Within r²SCAN+rVV10, a dangling bond on a Si atom bound to one other Si and two O atoms in the vicinity of the SiO2 interface on (110) Si0.75Ge0.25 pseudomorphic to Si (1.4 Å into the amorphous SiO2 from interface 1, total charge 0, reaction: Si-H + HCl → Si-Cl + H2) (remark: one path at one site in one model; the products have a lower arrangement; not checked against measurements) is found to have a backward barrier of 1.64 eV and an energy change of the reaction (products minus reactants) of -0.37 eV.
The reaction NH2* → NH* + H* (decomposition of an adsorbed fragment; the group's H moves to a surface Ge atom that is two bonds from its site, and its N atom bonds to a surface Ge atom that is bonded to its site) at neighbouring atoms of two dimers in one row (Ge-NH2 and Ge-H) on (001)-(2×1) surface of Ge, clean away from the reaction site (A = 2.56 nm² per surface cell) was studied in rev-vdW-DF2//r²SCAN+rVV10 (remark: r2SCAN+rVV10 missed its lab check on barriers; a spin crossing wasn't calculated; a state with two lone dangling bonds may have a lower, spin-polarized form; its electronic state is in doubt; may be too high, as neighbouring dimers tilt alike at a saddle), where its reverse activation barrier Ea(rev) equals 0.66 eV.
Within HSE06-D3(BJ)//r²SCAN+rVV10, the ligand transfer Cl* + HCOOH → HCOO* + HCl, which hands HCOO to a top Hf atom (originally bonded to 4 O and 3 Cl) on Cl-terminated m-HfO2(-111) (9.2 Cl nm⁻²) (surface area of 1.31 nm² per cell) (remark: r2SCAN+rVV10 missed its lab check on barriers; a far lower form of the product probably exists; a lower path may exist; includes the strain of a crowded layer) is found to have a reverse activation energy from the adsorbed products of 0.26 eV.
Within HSE06-D3(BJ)//r²SCAN+rVV10, the reaction O-H* + Ti(NEtMe)4 → O-Ti(NEtMe)3* + HNEtMe (first ligand exchange) on α-cristobalite SiO2(101) with 4.9 single silanols per nm² (1.63 nm² cell) (remark: r2SCAN+rVV10 missed its lab check on barriers; a higher saddle may lie on the way; the saddle covers only a later part of the step; the saddle covers only part of the step) is found to have a reverse activation energy relative to the adsorbed products of 0.54 eV.
Within RPBE//r²SCAN+rVV10, the etch step *OH + *OH → *O + H2O(g) (H2O forming from OH and a neighbouring OH; once the site has reacted with 2 HBr) on clean hexagonal La2O3(0001) (simulation cell of 1.20 nm²) (remark: not checked against measurements; the initial surface may have a lower form; the product is barely a minimum) is found to have a reverse activation energy relative to the adsorbed products of 0.02 eV.
Within r²SCAN+rVV10, the etch step *NH2 + *NH → *N + NH3(g) (NH3 forming from NH2 and a neighbouring NH; once the site has reacted with 3 HBr) on clean β-Mo2N(001) (surface area of 1.44 nm² per cell) (remark: not checked against measurements; its electronic state is in doubt; other bonds change too; r2SCAN+rVV10's magnetism here may be an artefact; the initial surface may have a lower form; the surface is metastable, as it has a lower form) is found to have a reverse activation energy from the adsorbed products of 1.51 eV.
Within rev-vdW-DF2//r²SCAN+rVV10, the reaction OH* + CF3COOH → O2CCF3* + H2O (surface group's replacement) on anatase TiO2(001) with a terminal hydroxyl coverage of 4.7 OH/nm² (A = 1.28 nm² per surface cell) (remark: not checked against measurements; a higher saddle may lie on the way; the saddle covers only a later part of the step; the saddle covers only part of the step) is found to have a reverse activation energy from the adsorbed products of 0.01 eV.
The etch step (*Si)SiF3 → *SiF + SiF2(g) (SiF2 leaving; once the site has reacted with 2 HF) on Si(110), with one H on each top Si atom (1.25 nm² cell) was studied in rev-vdW-DF2//r²SCAN+rVV10 (remark: r2SCAN+rVV10 missed its lab check on barriers; a lower path may exist; may include the relief of strain in an etched pit), where its reverse activation energy relative to the adsorbed products equals 1.11 eV.
Within HSE06, an N dangling bond (backed by two Si) near the interface of SiO2 on Si3N4 (4.9 Å into the amorphous Si3N4 from interface 1, total charge +1, reaction: N-H → bare N + H on a nearby anion) (remark: one path at one site in one model; may include a change elsewhere in the stack; the products have a lower arrangement; not checked against measurements) is found to have a backward barrier of 0.74 eV.
Within RPBE//r²SCAN+rVV10, the ligand transfer F* + BFCl2 → Cl* + BF2Cl, which hands Cl to a top Li atom (originally bonded to 5 F) on LiF(100) (1.18 nm² cell) (remark: r2SCAN+rVV10 missed its lab check on barriers; a higher saddle may lie on the way; a lower path may exist; the saddle covers only a later part of the step; the saddle covers only part of the step) is found to have a reverse activation energy from the adsorbed products of 0.25 eV.
a near-interface dangling-bond defect on a Si atom bonded to two other Si atoms and one O, in Al-doped HfO2/SiO2 on (001) silicon (0.4 Å into the Si from interface 4, the lower (001) face of Si against SiO2, total charge 0, reaction: Si• + H2 → Si-H + H) was studied in r²SCAN+rVV10 (remark: one path at one site in one model; the released atom ends up bonded, not free; an end point may not be fully relaxed; more than one step, with one saddle converged; the same calculation in HSE06 missed its lab check), where its backward barrier equals 0.87 eV.
Within RPBE, a Si dangling bond (backed by one Ge, one O and one Si) near the interface of HfO2/SiO2 on Si0.5Ge0.5(001) strained to Si (0.4 Å into the Si0.5Ge0.5 from interface 4, the lower (001) face of Si0.5Ge0.5 against SiO2, total charge 0, reaction: among the atoms of Si• + HF, a step that breaks Hf-F and forms Si-F) (remark: one path at one site in one model; a more direct path may be much lower; the products have a lower arrangement; not checked against measurements) is found to have a backward barrier of 0.62 eV.
Within RPBE, an O vacancy near the interface of orthorhombic HfO2(100) on amorphous SiO2 (3.0 Å into the orthorhombic HfO2 from interface 1, total charge 0, reaction: among the atoms of the O vacancy + H2, a step that breaks Hf-H and forms Hf-H and Hf-H) (remark: one path at one site in one model; a more direct path may be much lower; a doubtful saddle; no saddle lies above both ends; not checked against measurements) is found to have a backward barrier of 0.44 eV.
Within RPBE//r²SCAN+rVV10, the reaction AsH2* → AsH* + H* (decomposition of an adsorbed fragment; the group's H moves to a surface Si atom that is two bonds from its site, and its As atom bonds to a surface Ge atom that is two bonds from its site) at the two atoms of one dimer (Si-AsH2 and Si-H) on otherwise clean pseudomorphic Si0.5Ge0.5(001)-2×1 on Si (−2.0% in-plane strain) (A = 2.36 nm² per surface cell) (remark: r2SCAN+rVV10 missed its lab check on barriers; a state with two lone dangling bonds may have a lower, spin-polarized form; one random arrangement of the alloy; the reference surface relaxed to a lower form) is found to have a reverse activation barrier Ea(rev) of 0.49 eV.
a Ge dangling bond (backed by two Ge and one O) near the interface of GeO2 on Ge(001) (0.9 Å into the Ge from interface 1, total charge 0, reaction: among the atoms of Ge-H + HCl, a step that breaks Ge-H and O-H and forms Ge-Cl and H-H) was studied in RPBE (remark: one path at one site in one model; a more direct path may be much lower; the products have a lower arrangement; not checked against measurements), where its backward barrier equals 0.19 eV.
A Si dangling bond (backed by three Si, a centre of the Pb family) near the interface of (001) silicon with a SiO2 overlayer (0.9 Å into the Si from interface 1, total charge -1, reaction: Si-H + H in a bond of the channel → bare Si + H2) was studied in r2SCAN (remark: one path at one site in one model; the bonds that change differ from those named; the same calculation in HSE06 missed its lab check), where its backward barrier equals 0.52 eV.